Computed values

Task: estimate the r2SCAN meta-GGA result for Ta2NiMo6 [C2/m].
Answer: density 11.73 g/cm³, mean distance to the nearest neighbour 2.676 Å, lattice constant a 13.21 Å, lattice constant b 4.460 Å, lattice constant c 5.156 Å and β of the conventional cell 111.8 °